DFT results

Calculations on orthorhombic Ni3WMo2P3 (Amm2, No. 38) with PBEsol+DMFT yield a calculated band gap of 0.00 eV.

Calculations on the (11-20) surface of Sn3SeTe2 (P-3m1) (4.4 Å film) with HSE06 yield a calculated band gap of 1.51 eV.

Calculations on a (1 1 0)-oriented surface of orthorhombic caesium peroxide (CsO) (Cmce, No. 64) (slab thickness = 10.6 Å) with HSE06 yield a calculated band gap of 2.03 eV.

With HSE06, we obtain for tetragonal Cs2GeI4 (I4/mmm, No. 139) a calculated band gap of 1.48 eV.

Calculations on a (1 1 0)-oriented surface of full-Heusler AlMn2Ti (slab thickness = 8.3 Å) with PBEsol (remark: doubtful) yield a calculated band gap of 0.00 eV.

With HSE06, we obtain for tetragonal Au2IrMg3 (P4/mmm, No. 123) a calculated band gap of 0.00 eV.

With HISS, we obtain for a (1 0 0)-oriented surface of tetragonal Zn5Zr2Sc (I4/mmm, No. 139) (slab thickness = 11.1 Å) a calculated band gap of 0.00 eV.

With HSE06, we obtain for a (110) slab of Al2InNi3 (about 8 Å thick, orientation given in the ordered crystal's axes, with magnesium in place of the outermost aluminum) a calculated band gap of 0.00 eV.

Calculations on the (110) surface of Sc3TiIr4 (P4/mmm) (4.4 Å film) with HSE06 yield a calculated band gap of 0.00 eV.

With HSE06, we obtain for a (0 0 1)-oriented surface of monoclinic Ga3Pd2Mg2 (C2/m, No. 12) (slab thickness = 12.4 Å) a calculated band gap of 0.00 eV.

With EV93, we obtain for LiTiRhPb (F-43m) a calculated band gap of 1.09 eV.

With HSEsol, we obtain for a (100) slab of CoZrHfAs (ca. 10 Å thick, in the ordered crystal's own setting) a calculated band gap of 0.00 eV.